Relaxed structures from a DFT study of these cases:
- H2 adsorbed on amorphous Al2O3 with 7.2 OH per nm², carrying the product of O-H* + Mo(PhEt)2 → O-Mo(PhEt)(PhEt·H)*
- the reaction Mo(PhEt)(PhEt·H)* + H2 → Mo(PhEt·H)(H2)* + PhEt on amorphous Al2O3 with 7.2 OH per nm², carrying the product of O-H* + Mo(PhEt)2 → O-Mo(PhEt)(PhEt·H)*
- the reaction Mo(PhEt)(PhEt·H)* + H2 → MoH(PhEt)* + PhEt·H2 on amorphous Al2O3 with 7.2 OH per nm², carrying the product of O-H* + Mo(PhEt)2 → O-Mo(PhEt)(PhEt·H)*

They can include metastable forms and reference structures, such as a clean host or a free molecule. Learned potentials proposed many of the starting structures, and made any amorphous part.

A slab (Al72C8H40MoO122), relaxed in r2SCAN+rVV10 with the first 104 atoms held:
243
Lattice="14.9465 0 0 -0.4733 14.8365 0 0 0 30" pbc="T T F"
H 10.179 3.767 6
H 2.469 11.185 6
H 1.038 0.044 6.198
H 8.275 7.462 6.198
H 3.041 3.541 6.731
H 10.277 10.959 6.731
O 0.355 0.411 6.761
O 10.582 3.503 6.828
O 7.592 7.829 6.761
O 2.872 10.921 6.828
H 12.92 3.476 7.071
H 5.21 10.894 7.071
O 3.419 3.941 7.52
O 10.655 11.36 7.52
H 5.532 0.909 7.611
H 12.769 8.327 7.611
O 12.959 4.206 7.703
H 6.51 6.627 7.696
O 5.249 11.624 7.703
H 13.746 14.045 7.696
O 0.908 3.279 7.923
O 9.609 5.759 7.856
O 8.144 10.697 7.923
O 1.899 13.177 7.856
O 2.869 1.349 8.008
O 5.553 1.782 8.013
O 10.106 8.767 8.008
O 12.79 9.2 8.013
O 9.796 0.95 8.106
Al 0.861 1.464 8.097
Al 9.611 2.621 8.104
O 7.967 3.343 8.13
Al 11.228 4.802 8.081
O 2.086 8.368 8.106
Al 8.097 8.882 8.097
Al 1.901 10.039 8.104
O 0.257 10.761 8.13
Al 3.518 12.22 8.081
O 6.422 5.827 8.281
O 13.659 13.245 8.281
Al 8.092 5.105 8.485
Al 0.382 12.523 8.485
Al 4.02 2.601 8.626
O 11.853 6.381 8.639
Al 11.257 10.019 8.626
O 4.143 13.8 8.639
O 14.058 1.818 8.656
O 6.348 9.236 8.656
Al 2.06 4.405 8.78
Al 10.14 7.227 8.85
Al 9.296 11.824 8.78
Al 2.43 14.646 8.85
Al 14.329 3.702 8.858
Al 6.62 11.12 8.858
O 3.364 5.818 9.201
O 10.6 13.236 9.201
Al 6.812 2.434 9.336
O 10.482 3.667 9.326
Al 14.048 9.853 9.336
O 2.772 11.086 9.326
Al 10.332 0.011 9.432
O 1.192 0.202 9.424
Al 2.622 7.429 9.432
O 8.428 7.62 9.424
O 5.396 3.583 9.509
O 0.506 5.039 9.528
Al 5.085 5.312 9.5
O 12.633 11.001 9.509
O 7.743 12.458 9.528
Al 12.322 12.73 9.5
O 2.82 3.28 9.972
O 10.057 10.698 9.972
Al 12.64 7.015 10.114
Al 4.93 14.433 10.114
O 6.635 0.832 10.174
Al 13.199 1.684 10.16
O 8.344 5.219 10.245
O 13.872 8.251 10.174
Al 5.489 9.102 10.16
O 0.634 12.638 10.245
O 11.574 0.961 10.329
O 3.864 8.38 10.329
O 13.266 3.426 10.36
O 5.556 10.844 10.36
O 3.74 0.205 10.503
O 10.977 7.623 10.503
O 8.234 2.634 10.619
O 0.524 10.052 10.619
Al 7.493 6.852 10.739
O 1.411 7.275 10.674
Al -0.216 14.27 10.739
O 8.648 14.694 10.674
Al 9.451 3.925 10.782
Al 1.741 11.344 10.782
O 5.783 6.028 10.955
O 13.02 13.446 10.955
O 13.334 5.786 11.122
O 5.624 13.205 11.122
Al 0.322 5.853 11.183
Al 7.559 13.271 11.183
O 14.385 0.993 11.252
O 6.675 8.411 11.252
Al 7.978 1.094 11.604
Al 0.268 8.512 11.604
Al 2.667 3.564 11.64
Al 9.897 10.966 11.641
Al 12.514 4.33 11.697
Al 4.809 11.744 11.696
O 3.018 11.841 11.936
O 10.709 4.455 11.954
Al 2.94 0.421 12.092
Al 11.054 0.904 12.086
Al 10.181 7.823 12.09
Al 3.328 8.338 12.096
O 1.132 4.37 12.205
O 8.621 6.93 12.217
O 8.362 11.79 12.19
O 0.893 14.404 12.191
O 4.018 4.328 12.503
O 11.244 11.739 12.498
O 9.553 1.688 12.574
O 2.825 2.118 12.589
O 0.141 6.916 12.622
O 1.825 9.118 12.595
O 10.051 9.512 12.579
O 7.377 14.337 12.622
O 12.368 2.016 12.676
Al 5.187 5.745 12.686
O 4.655 9.441 12.679
Al 12.429 13.139 12.681
O 6.651 1.705 12.778
O 13.878 9.122 12.774
Al 13.969 1.211 12.902
Al 6.249 8.645 12.897
O 3.725 6.909 13.062
O 10.949 14.313 13.06
O 11.39 7.19 13.176
O 3.668 14.661 13.205
O 6.647 4.763 13.338
O 13.892 12.147 13.335
O 12.707 4.515 13.506
O 6.235 7.056 13.528
O 4.994 11.92 13.509
O 13.457 14.444 13.5
Al 7.821 6.281 13.718
Al 0.114 13.657 13.667
Al 5.451 0.787 13.782
Al 10.844 4.846 13.81
Al 12.68 8.196 13.774
Al 3.117 12.198 13.798
Al 6.653 3.11 13.853
Al 0.698 3.811 13.886
Al 13.924 10.505 13.9
Al 7.926 11.245 13.866
O 14.489 2.488 13.972
Al 3.66 3.392 14.035
O 6.793 9.907 13.964
Al 10.917 10.825 14.035
O 1.521 12.738 14.2
Al 9.489 2.041 14.317
O 9.119 5.153 14.339
Al 0.351 6.867 14.327
Al 1.73 9.48 14.349
Al 7.583 14.281 14.325
O 5.066 2.439 14.523
Al 12.565 2.772 14.452
O 10.805 3.161 14.54
O 12.294 9.845 14.524
Al 4.854 10.175 14.468
O 3.091 10.547 14.567
H 8.701 4.247 14.664
O 8.087 2.919 14.815
O 2.058 3.059 14.823
O 0.12 5.184 14.804
O 9.3 10.535 14.787
O 7.35 12.605 14.8
O 9.503 0.315 14.89
O 3.911 5.054 14.911
Al 3.503 6.963 14.935
O 13.631 7.197 14.922
O 1.802 7.726 14.89
O 11.196 12.481 14.91
Al 10.75 14.376 14.922
O 5.925 14.622 14.923
O 1.161 0.04 14.965
O 8.55 7.441 14.951
O 0.288 10.174 14.964
Al 13.174 5.419 15.084
Al 5.459 12.83 15.084
O 12.313 1.075 15.174
O 4.621 8.483 15.185
O 11.399 5.738 15.335
O 3.71 13.121 15.37
Al 8.782 9.048 15.641
Al 2.096 13.841 15.582
Al 1.487 1.594 15.693
O 13.117 3.777 15.94
H 3.93 5 15.883
Al 9.883 6.51 15.859
O 5.427 11.178 15.944
H 11.213 12.426 15.881
H 12.571 0.979 16.099
H 4.926 8.361 16.093
H 0.964 11.947 16.195
H 13.927 3.4 16.342
O 10.296 8.291 16.335
H 6.238 10.787 16.334
O 2.916 0.66 16.436
O 3.606 6.669 16.706
H 11.101 8.667 16.69
O 10.846 14.09 16.7
H 3.758 0.963 16.78
O 7.607 9.597 16.799
O 1.231 12.691 16.776
O 0.361 2.227 16.857
H 3.179 10.647 17.102
H 0.853 9.763 17.179
O 9.205 5.85 17.293
H 2.977 7.12 17.268
H 13.735 9.116 17.296
H 10.191 14.514 17.253
H 9.332 4.926 17.502
H 7.41 9.025 17.542
H 0.112 1.701 17.617
H 13.102 10.627 17.945
C 1.314 10.167 18.074
C 2.823 10.398 18.102
C 13.3 9.577 18.184
H 12.342 9.093 18.392
H 3.382 9.511 18.444
Mo 0.987 12.293 18.739
H 3.86 12.238 18.89
H 0.835 14.083 18.865
C 2.992 11.601 19.005
H 1.736 13.848 19.086
C 0.602 10.108 19.288
C 14.199 9.448 19.411
H 14.367 8.384 19.62
H 13.683 9.85 20.289
C 2.355 11.552 20.299
C 1.182 10.771 20.414
H 2.718 12.125 21.142
H 0.596 10.832 21.328

A slab (Al72C8H40MoO122), relaxed in r2SCAN+rVV10 with the first 104 atoms held:
243
Lattice="14.9465 0 0 -0.4733 14.8365 0 0 0 30" pbc="T T F"
H 10.179 3.767 6
H 2.469 11.185 6
H 1.038 0.044 6.198
H 8.275 7.462 6.198
H 3.041 3.541 6.731
H 10.277 10.959 6.731
O 0.355 0.411 6.761
O 10.582 3.503 6.828
O 7.592 7.829 6.761
O 2.872 10.921 6.828
H 12.92 3.476 7.071
H 5.21 10.894 7.071
O 3.419 3.941 7.52
O 10.655 11.36 7.52
H 5.532 0.909 7.611
H 12.769 8.327 7.611
O 12.959 4.206 7.703
H 6.51 6.627 7.696
O 5.249 11.624 7.703
H 13.746 14.045 7.696
O 0.908 3.279 7.923
O 9.609 5.759 7.856
O 8.144 10.697 7.923
O 1.899 13.177 7.856
O 2.869 1.349 8.008
O 5.553 1.782 8.013
O 10.106 8.767 8.008
O 12.79 9.2 8.013
O 9.796 0.95 8.106
Al 0.861 1.464 8.097
Al 9.611 2.621 8.104
O 7.967 3.343 8.13
Al 11.228 4.802 8.081
O 2.086 8.368 8.106
Al 8.097 8.882 8.097
Al 1.901 10.039 8.104
O 0.257 10.761 8.13
Al 3.518 12.22 8.081
O 6.422 5.827 8.281
O 13.659 13.245 8.281
Al 8.092 5.105 8.485
Al 0.382 12.523 8.485
Al 4.02 2.601 8.626
O 11.853 6.381 8.639
Al 11.257 10.019 8.626
O 4.143 13.8 8.639
O 14.058 1.818 8.656
O 6.348 9.236 8.656
Al 2.06 4.405 8.78
Al 10.14 7.227 8.85
Al 9.296 11.824 8.78
Al 2.43 14.646 8.85
Al 14.329 3.702 8.858
Al 6.62 11.12 8.858
O 3.364 5.818 9.201
O 10.6 13.236 9.201
Al 6.812 2.434 9.336
O 10.482 3.667 9.326
Al 14.048 9.853 9.336
O 2.772 11.086 9.326
Al 10.332 0.011 9.432
O 1.192 0.202 9.424
Al 2.622 7.429 9.432
O 8.428 7.62 9.424
O 5.396 3.583 9.509
O 0.506 5.039 9.528
Al 5.085 5.312 9.5
O 12.633 11.001 9.509
O 7.743 12.458 9.528
Al 12.322 12.73 9.5
O 2.82 3.28 9.972
O 10.057 10.698 9.972
Al 12.64 7.015 10.114
Al 4.93 14.433 10.114
O 6.635 0.832 10.174
Al 13.199 1.684 10.16
O 8.344 5.219 10.245
O 13.872 8.251 10.174
Al 5.489 9.102 10.16
O 0.634 12.638 10.245
O 11.574 0.961 10.329
O 3.864 8.38 10.329
O 13.266 3.426 10.36
O 5.556 10.844 10.36
O 3.74 0.205 10.503
O 10.977 7.623 10.503
O 8.234 2.634 10.619
O 0.524 10.052 10.619
Al 7.493 6.852 10.739
O 1.411 7.275 10.674
Al -0.216 14.27 10.739
O 8.648 14.694 10.674
Al 9.451 3.925 10.782
Al 1.741 11.344 10.782
O 5.783 6.028 10.955
O 13.02 13.446 10.955
O 13.334 5.786 11.122
O 5.624 13.205 11.122
Al 0.322 5.853 11.183
Al 7.559 13.271 11.183
O 14.385 0.993 11.252
O 6.675 8.411 11.252
Al 7.978 1.094 11.604
Al 0.268 8.512 11.604
Al 2.657 3.546 11.636
Al 9.899 10.965 11.642
Al 12.513 4.329 11.697
Al 4.809 11.74 11.698
O 3.015 11.854 11.946
O 10.709 4.457 11.953
Al 2.93 0.399 12.094
Al 11.063 0.91 12.09
Al 10.177 7.824 12.088
Al 3.323 8.339 12.085
O 1.122 4.372 12.178
O 8.619 6.928 12.21
O 8.365 11.798 12.19
O 0.893 14.382 12.184
O 4.013 4.326 12.464
O 11.241 11.744 12.5
O 9.556 1.692 12.569
O 2.853 2.095 12.579
O 0.157 6.922 12.626
O 1.851 9.143 12.612
O 10.037 9.51 12.575
O 7.375 14.339 12.621
O 12.381 2.028 12.679
Al 5.187 5.735 12.689
O 13.846 9.117 12.734
O 4.64 9.475 12.672
Al 12.433 13.14 12.688
O 6.625 1.693 12.758
Al 13.979 1.217 12.911
Al 6.237 8.641 12.895
O 3.742 6.917 13.039
O 10.952 14.322 13.067
O 11.377 7.179 13.178
O 6.66 4.755 13.309
O 13.911 12.15 13.327
O 3.622 14.601 13.267
O 12.71 4.523 13.506
O 6.239 7.054 13.538
O 4.977 11.955 13.525
O 13.456 14.447 13.504
Al 7.828 6.28 13.707
Al 0.112 13.663 13.684
Al 5.435 0.777 13.771
Al 6.655 3.103 13.831
Al 10.847 4.865 13.806
Al 12.665 8.204 13.766
Al 3.128 12.29 13.782
Al 0.678 3.869 13.859
O 6.788 9.923 13.933
Al 13.925 10.495 13.872
Al 7.936 11.252 13.865
O 14.518 2.497 13.983
Al 3.686 3.416 14.005
Al 10.924 10.841 14.046
Al 9.493 2.047 14.313
O 9.116 5.153 14.336
Al 0.349 6.902 14.337
O 1.548 12.806 14.253
Al 7.589 14.291 14.322
Al 1.755 9.468 14.382
Al 4.869 10.202 14.43
O 5.065 2.431 14.509
Al 12.561 2.786 14.46
O 10.804 3.17 14.534
O 12.292 9.851 14.503
H 8.702 4.251 14.656
O 3.084 10.625 14.677
O 8.078 2.906 14.799
O 2.07 3.174 14.756
O 4.056 5.062 14.835
O 0.107 5.216 14.804
O 9.301 10.537 14.791
O 7.358 12.614 14.806
O 1.17 0.15 14.88
O 9.507 0.325 14.885
Al 3.543 6.954 14.917
O 13.62 7.214 14.912
O 8.572 7.451 14.927
O 1.847 7.702 14.877
O 0.276 10.093 14.904
O 11.228 12.489 14.905
Al 10.759 14.385 14.935
O 5.916 14.622 14.906
Al 13.17 5.44 15.087
O 4.627 8.515 15.145
Al 5.493 12.836 15.135
O 12.33 1.091 15.18
O 11.392 5.746 15.341
O 3.716 13.083 15.487
Al 2.121 14.019 15.533
Al 1.461 1.709 15.592
Al 8.779 9.048 15.644
H 4.192 5.022 15.8
O 13.115 3.794 15.935
Al 9.873 6.509 15.867
H 5.144 8.323 15.936
O 5.451 11.149 15.903
H 11.311 12.426 15.873
H 12.712 0.958 16.057
O 2.998 0.885 16.241
H 13.922 3.406 16.335
H 6.23 10.729 16.335
O 10.265 8.291 16.376
H 3.845 1.247 16.506
O 3.739 6.566 16.646
O 10.838 14.064 16.689
O 0.328 2.239 16.803
O 7.54 9.567 16.756
O 1.413 13.124 16.909
H 10.95 8.621 16.956
Mo 2.681 11.427 16.956
H 14.213 11.602 16.995
H 2.086 8.577 17.22
O 9.167 5.841 17.28
H 3.42 7.137 17.342
H -0.14 9.19 17.264
H 10.362 14.625 17.299
H 9.323 4.93 17.523
H 6.001 13.735 17.493
H 7.446 9.099 17.588
H 5.405 13.294 17.602
H 0.618 2.438 17.692
H 12.88 10.641 17.653
H 1.175 13.52 17.748
C 2.402 9.459 17.774
H 4.52 8.979 17.851
C 13.883 11.024 17.861
C -0.099 9.871 18.118
C 1.345 10.259 18.316
C 3.768 9.488 18.462
C 4.075 10.977 18.514
H 5.113 11.296 18.564
H 13.796 11.699 18.715
H 14.518 9.3 18.997
C 1.74 11.4 19.051
C 3.084 11.826 19.099
H 3.781 8.992 19.449
H 0.967 12.087 19.387
H 3.332 12.784 19.548

A slab (Al72C16H48MoO122), relaxed in r2SCAN+rVV10 with the first 104 atoms held:
259
Lattice="14.9465 0 0 -0.4733 14.8365 0 0 0 30" pbc="T T F"
H 10.179 3.767 6
H 2.469 11.185 6
H 1.038 0.044 6.198
H 8.275 7.462 6.198
H 3.041 3.541 6.731
H 10.277 10.959 6.731
O 0.355 0.411 6.761
O 10.582 3.503 6.828
O 7.592 7.829 6.761
O 2.872 10.921 6.828
H 12.92 3.476 7.071
H 5.21 10.894 7.071
O 3.419 3.941 7.52
O 10.655 11.36 7.52
H 5.532 0.909 7.611
H 12.769 8.327 7.611
O 12.959 4.206 7.703
H 6.51 6.627 7.696
O 5.249 11.624 7.703
H 13.746 14.045 7.696
O 0.908 3.279 7.923
O 9.609 5.759 7.856
O 8.144 10.697 7.923
O 1.899 13.177 7.856
O 2.869 1.349 8.008
O 5.553 1.782 8.013
O 10.106 8.767 8.008
O 12.79 9.2 8.013
O 9.796 0.95 8.106
Al 0.861 1.464 8.097
Al 9.611 2.621 8.104
O 7.967 3.343 8.13
Al 11.228 4.802 8.081
O 2.086 8.368 8.106
Al 8.097 8.882 8.097
Al 1.901 10.039 8.104
O 0.257 10.761 8.13
Al 3.518 12.22 8.081
O 6.422 5.827 8.281
O 13.659 13.245 8.281
Al 8.092 5.105 8.485
Al 0.382 12.523 8.485
Al 4.02 2.601 8.626
O 11.853 6.381 8.639
Al 11.257 10.019 8.626
O 4.143 13.8 8.639
O 14.058 1.818 8.656
O 6.348 9.236 8.656
Al 2.06 4.405 8.78
Al 10.14 7.227 8.85
Al 9.296 11.824 8.78
Al 2.43 14.646 8.85
Al 14.329 3.702 8.858
Al 6.62 11.12 8.858
O 3.364 5.818 9.201
O 10.6 13.236 9.201
Al 6.812 2.434 9.336
O 10.482 3.667 9.326
Al 14.048 9.853 9.336
O 2.772 11.086 9.326
Al 10.332 0.011 9.432
O 1.192 0.202 9.424
Al 2.622 7.429 9.432
O 8.428 7.62 9.424
O 5.396 3.583 9.509
O 0.506 5.039 9.528
Al 5.085 5.312 9.5
O 12.633 11.001 9.509
O 7.743 12.458 9.528
Al 12.322 12.73 9.5
O 2.82 3.28 9.972
O 10.057 10.698 9.972
Al 12.64 7.015 10.114
Al 4.93 14.433 10.114
O 6.635 0.832 10.174
Al 13.199 1.684 10.16
O 8.344 5.219 10.245
O 13.872 8.251 10.174
Al 5.489 9.102 10.16
O 0.634 12.638 10.245
O 11.574 0.961 10.329
O 3.864 8.38 10.329
O 13.266 3.426 10.36
O 5.556 10.844 10.36
O 3.74 0.205 10.503
O 10.977 7.623 10.503
O 8.234 2.634 10.619
O 0.524 10.052 10.619
Al 7.493 6.852 10.739
O 1.411 7.275 10.674
Al -0.216 14.27 10.739
O 8.648 14.694 10.674
Al 9.451 3.925 10.782
Al 1.741 11.344 10.782
O 5.783 6.028 10.955
O 13.02 13.446 10.955
O 13.334 5.786 11.122
O 5.624 13.205 11.122
Al 0.322 5.853 11.183
Al 7.559 13.271 11.183
O 14.385 0.993 11.252
O 6.675 8.411 11.252
Al 7.978 1.094 11.604
Al 0.268 8.512 11.604
Al 2.665 3.561 11.639
Al 9.896 10.968 11.641
Al 12.515 4.331 11.696
Al 4.806 11.744 11.697
O 3.016 11.845 11.935
O 10.711 4.454 11.954
Al 2.943 0.416 12.092
Al 11.056 0.902 12.087
Al 10.182 7.823 12.091
Al 3.327 8.341 12.096
O 1.13 4.363 12.209
O 8.622 6.929 12.214
O 8.362 11.788 12.194
O 0.889 14.408 12.197
O 4.018 4.329 12.496
O 11.242 11.74 12.501
O 9.556 1.694 12.567
O 2.833 2.115 12.587
O 0.146 6.912 12.624
O 1.824 9.12 12.593
O 10.057 9.514 12.582
O 7.376 14.338 12.62
O 12.374 2.009 12.685
Al 5.185 5.747 12.686
O 4.652 9.448 12.673
Al 12.428 13.139 12.679
O 6.658 1.709 12.778
O 13.87 9.117 12.768
Al 13.976 1.207 12.904
Al 6.241 8.647 12.897
O 3.728 6.912 13.063
O 10.945 14.312 13.065
O 11.384 7.184 13.18
O 3.686 14.655 13.184
O 6.65 4.765 13.332
O 13.88 12.146 13.346
O 12.712 4.508 13.505
O 6.236 7.058 13.53
O 4.993 11.925 13.51
O 13.453 14.442 13.501
Al 7.823 6.28 13.711
Al 0.111 13.654 13.677
Al 5.456 0.785 13.775
Al 10.849 4.846 13.808
Al 12.677 8.192 13.777
Al 3.115 12.213 13.801
Al 6.655 3.113 13.85
Al 0.703 3.806 13.893
Al 13.922 10.498 13.897
Al 7.923 11.243 13.871
O 14.499 2.475 13.987
Al 3.669 3.39 14.023
O 6.788 9.906 13.967
Al 10.908 10.813 14.03
O 1.516 12.737 14.2
Al 9.485 2.047 14.308
O 9.122 5.155 14.342
Al 0.355 6.869 14.33
Al 1.729 9.485 14.349
Al 7.581 14.282 14.323
O 5.071 2.438 14.521
Al 12.56 2.761 14.454
O 10.805 3.159 14.537
O 12.291 9.844 14.521
Al 4.849 10.185 14.468
O 3.09 10.552 14.568
H 8.699 4.243 14.662
O 8.089 2.933 14.814
O 2.075 3.056 14.818
O 0.126 5.181 14.811
O 9.293 10.52 14.794
O 7.352 12.608 14.8
O 9.493 0.328 14.879
O 3.93 5.053 14.901
Al 3.506 6.964 14.938
O 13.63 7.187 14.913
O 8.554 7.438 14.942
O 1.81 7.727 14.884
O 11.152 12.473 14.921
Al 10.731 14.377 14.923
O 5.926 14.627 14.924
O 1.131 0.024 14.996
O 0.28 10.155 14.961
Al 13.178 5.413 15.081
Al 5.452 12.839 15.084
O 12.31 1.066 15.192
O 4.626 8.49 15.187
O 11.402 5.727 15.338
O 3.704 13.135 15.368
Al 8.78 9.035 15.648
Al 2.054 13.786 15.646
Al 1.499 1.584 15.679
O 13.116 3.767 15.938
H 3.984 4.983 15.869
Al 9.875 6.488 15.853
O 5.431 11.189 15.939
H 11.094 12.402 15.889
H 5.082 8.324 16.02
H 12.588 0.981 16.113
H 1.001 11.894 16.218
H 13.925 3.373 16.324
O 10.287 8.265 16.345
H 6.235 10.802 16.34
O 2.909 0.651 16.448
H 13.25 12.548 16.572
H 3.783 0.942 16.714
O 3.596 6.63 16.699
O 10.755 14.077 16.697
O 7.601 9.57 16.81
O 1.251 12.636 16.8
O 0.343 2.17 16.855
H 11.012 8.602 16.869
H 12.286 10.384 17.124
H 1.597 9.693 17.235
H 10.172 14.608 17.239
O 9.199 5.834 17.292
H 3.197 7.26 17.299
H 14.317 8.915 17.264
H 3.36 11.402 17.295
H 14.388 14.618 17.262
H 9.283 4.9 17.479
H 0.559 7.645 17.508
H 7.429 9.007 17.567
C 13.445 12.713 17.625
H 0.671 2.557 17.667
H 10.432 11.925 17.938
C 14.654 8.152 17.969
C 14.082 13.916 18.027
H 13.857 7.414 18.086
C 1.809 10.221 18.16
H 9.998 10.23 18.221
C 12.153 10.612 18.188
C 3.088 11.009 18.272
C 10.704 11.02 18.485
H 3.94 10.391 18.605
C 13.088 11.722 18.556
Mo 0.452 12.115 18.738
H 12.404 9.707 18.75
C 2.774 12.134 19.217
H 3.331 13.062 19.15
C 0.078 8.747 19.321
C 1.039 9.904 19.274
C 14.478 14.144 19.349
H 10.58 11.231 19.549
H 0.488 0.229 19.64
H 0.548 7.973 19.941
H 14.127 9.05 19.868
C 13.453 11.973 19.912
C 14.169 13.133 20.305
C 1.162 10.763 20.412
C 2.036 11.887 20.372
H 13.231 11.212 20.652
H 2.022 12.592 21.196
H 0.57 10.564 21.297
H 14.468 13.259 21.339

A slab (Al72C8H38MoO122), relaxed in r2SCAN+rVV10 with the first 104 atoms held:
241
Lattice="14.9465 0 0 -0.4733 14.8365 0 0 0 30" pbc="T T F"
H 10.179 3.767 6
H 2.469 11.185 6
H 1.038 0.044 6.198
H 8.275 7.462 6.198
H 3.041 3.541 6.731
H 10.277 10.959 6.731
O 0.355 0.411 6.761
O 10.582 3.503 6.828
O 7.592 7.829 6.761
O 2.872 10.921 6.828
H 12.92 3.476 7.071
H 5.21 10.894 7.071
O 3.419 3.941 7.52
O 10.655 11.36 7.52
H 5.532 0.909 7.611
H 12.769 8.327 7.611
O 12.959 4.206 7.703
H 6.51 6.627 7.696
O 5.249 11.624 7.703
H 13.746 14.045 7.696
O 0.908 3.279 7.923
O 9.609 5.759 7.856
O 8.144 10.697 7.923
O 1.899 13.177 7.856
O 2.869 1.349 8.008
O 5.553 1.782 8.013
O 10.106 8.767 8.008
O 12.79 9.2 8.013
O 9.796 0.95 8.106
Al 0.861 1.464 8.097
Al 9.611 2.621 8.104
O 7.967 3.343 8.13
Al 11.228 4.802 8.081
O 2.086 8.368 8.106
Al 8.097 8.882 8.097
Al 1.901 10.039 8.104
O 0.257 10.761 8.13
Al 3.518 12.22 8.081
O 6.422 5.827 8.281
O 13.659 13.245 8.281
Al 8.092 5.105 8.485
Al 0.382 12.523 8.485
Al 4.02 2.601 8.626
O 11.853 6.381 8.639
Al 11.257 10.019 8.626
O 4.143 13.8 8.639
O 14.058 1.818 8.656
O 6.348 9.236 8.656
Al 2.06 4.405 8.78
Al 10.14 7.227 8.85
Al 9.296 11.824 8.78
Al 2.43 14.646 8.85
Al 14.329 3.702 8.858
Al 6.62 11.12 8.858
O 3.364 5.818 9.201
O 10.6 13.236 9.201
Al 6.812 2.434 9.336
O 10.482 3.667 9.326
Al 14.048 9.853 9.336
O 2.772 11.086 9.326
Al 10.332 0.011 9.432
O 1.192 0.202 9.424
Al 2.622 7.429 9.432
O 8.428 7.62 9.424
O 5.396 3.583 9.509
O 0.506 5.039 9.528
Al 5.085 5.312 9.5
O 12.633 11.001 9.509
O 7.743 12.458 9.528
Al 12.322 12.73 9.5
O 2.82 3.28 9.972
O 10.057 10.698 9.972
Al 12.64 7.015 10.114
Al 4.93 14.433 10.114
O 6.635 0.832 10.174
Al 13.199 1.684 10.16
O 8.344 5.219 10.245
O 13.872 8.251 10.174
Al 5.489 9.102 10.16
O 0.634 12.638 10.245
O 11.574 0.961 10.329
O 3.864 8.38 10.329
O 13.266 3.426 10.36
O 5.556 10.844 10.36
O 3.74 0.205 10.503
O 10.977 7.623 10.503
O 8.234 2.634 10.619
O 0.524 10.052 10.619
Al 7.493 6.852 10.739
O 1.411 7.275 10.674
Al -0.216 14.27 10.739
O 8.648 14.694 10.674
Al 9.451 3.925 10.782
Al 1.741 11.344 10.782
O 5.783 6.028 10.955
O 13.02 13.446 10.955
O 13.334 5.786 11.122
O 5.624 13.205 11.122
Al 0.322 5.853 11.183
Al 7.559 13.271 11.183
O 14.385 0.993 11.252
O 6.675 8.411 11.252
Al 7.978 1.094 11.604
Al 0.268 8.512 11.604
Al 2.665 3.568 11.638
Al 9.895 10.966 11.641
Al 12.515 4.333 11.694
Al 4.806 11.742 11.7
O 3.011 11.842 11.944
O 10.711 4.455 11.952
Al 2.935 0.43 12.089
Al 11.067 0.909 12.09
Al 10.18 7.823 12.089
Al 3.326 8.338 12.097
O 1.128 4.372 12.202
O 8.622 6.927 12.21
O 8.36 11.788 12.192
O 0.904 14.378 12.176
O 4.018 4.322 12.502
O 11.235 11.745 12.505
O 9.562 1.688 12.57
O 2.797 2.124 12.592
O 0.148 6.913 12.624
O 1.826 9.116 12.6
O 10.051 9.512 12.58
O 7.379 14.339 12.621
O 12.393 2.019 12.685
Al 5.187 5.744 12.685
O 13.851 9.11 12.749
O 4.651 9.447 12.677
Al 12.434 13.132 12.679
O 6.658 1.712 12.776
Al 13.985 1.202 12.912
Al 6.242 8.647 12.897
O 3.733 6.907 13.057
O 10.967 14.321 13.066
O 11.379 7.175 13.177
O 3.665 14.692 13.205
O 6.649 4.765 13.332
O 13.895 12.13 13.317
O 12.716 4.507 13.504
O 6.238 7.057 13.528
O 4.985 11.921 13.512
O 13.476 14.432 13.512
Al 0.125 13.621 13.638
Al 7.824 6.284 13.71
Al 5.463 0.792 13.78
Al 10.844 4.863 13.804
Al 12.668 8.193 13.777
Al 3.103 12.173 13.809
Al 6.652 3.115 13.853
Al 0.706 3.83 13.883
Al 13.922 10.483 13.889
Al 7.925 11.239 13.87
O 14.548 2.45 14.013
Al 3.656 3.387 14.036
O 6.786 9.907 13.969
Al 10.909 10.818 14.037
O 1.502 12.704 14.243
Al 9.486 2.045 14.311
O 9.115 5.156 14.341
Al 0.348 6.877 14.332
Al 7.593 14.28 14.323
Al 1.729 9.465 14.366
O 5.065 2.439 14.519
Al 12.552 2.782 14.453
O 10.797 3.167 14.527
O 12.287 9.846 14.511
Al 4.853 10.176 14.48
O 3.09 10.538 14.582
H 8.699 4.247 14.661
O 8.085 2.921 14.815
O 2.057 3.065 14.844
O 0.118 5.187 14.807
O 9.295 10.524 14.796
O 7.353 12.606 14.797
O 1.247 0.085 14.851
O 9.512 0.319 14.887
O 3.918 5.046 14.902
Al 3.512 6.956 14.933
O 13.623 7.19 14.913
O 8.57 7.452 14.928
O 1.819 7.705 14.888
O 0.26 10.094 14.948
O 11.169 12.486 14.923
Al 10.757 14.384 14.925
O 5.938 14.628 14.917
Al 13.17 5.423 15.087
Al 5.46 12.843 15.075
O 12.328 1.084 15.167
O 4.631 8.48 15.183
O 11.391 5.742 15.334
O 3.712 13.177 15.339
Al 2.099 13.866 15.532
Al 1.292 1.638 15.623
Al 8.771 9.043 15.659
O 13.091 3.785 15.93
H 3.944 4.996 15.875
Al 9.868 6.499 15.862
O 5.414 11.201 15.944
H 11.171 12.408 15.892
H 12.621 1.011 16.083
H 4.981 8.337 16.071
H 13.87 3.374 16.369
O 10.265 8.274 16.382
H 6.218 10.819 16.35
O 3.64 6.64 16.699
O 10.851 14.124 16.71
O 2.563 0.641 16.77
O 0.13 2.201 16.781
O 7.588 9.593 16.808
H 1.248 12.1 16.92
H 13.48 12.453 16.858
O 1.452 13.038 17.005
H 10.851 8.557 17.084
H 3.326 1.052 17.191
H 10.206 14.587 17.245
O 9.188 5.838 17.294
H 3.058 7.122 17.285
H 9.252 4.901 17.473
H 11.9 10.657 17.458
H 7.405 9.04 17.569
H 0.269 1.851 17.67
H 14.285 11.179 17.759
C 13.549 11.984 17.846
H 12.961 14.62 17.842
C 12.191 11.387 18.219
H 11.426 12.163 18.265
Mo 0.923 14.283 18.512
C 13.675 14.377 18.62
C 14.007 13.013 18.849
H 12.234 10.879 19.184
H 2.329 0.61 19.337
H 14.272 1.574 19.421
C 14.638 0.559 19.503
C 0.082 12.694 19.776
H 0.438 11.677 19.874
C 0.551 0.193 20.554
C 0.619 13.719 20.618
H 0.973 0.966 21.182
H 1.375 13.474 21.35
